r2SCAN gives NaTl4Nb3O14 in R-3m a modulus of rigidity of 69 GPa and a Young modulus of 180 GPa.
r2SCAN predicts that MgCoSi in Pnma has an atomic volume of 13.7 Å³ per atom.
r2SCAN+rVV10 gives (CO2)(SO2F2) in Cmm2 a self-trapped hole level depth of 0.37 eV and a STH binding energy of 0.10 eV.
r2SCAN gives ZnInAl4As5Te in Pmc21 a ΔEf of -0.55 eV per atom.